Simulation summary

At the r2SCAN on HSE06 geometries level, Bi on Ga's site in beta-Ga2O3 (C2/m) (charge +1, spin 1/2, on the Ga site with 6 O at a mean 2.00 Å, about Cs symmetry, nucleus: Ga with 6 O at 1.91 to 2.12 Å, 3.16 Å from the atom with the most spin, mean of 2 alike) shows a ⁶⁹Ga nuclear quadrupole coupling eQV_zz/h of 4.46 MHz and an atomic spin population (Voronoi partitioning) of -0.001 electrons.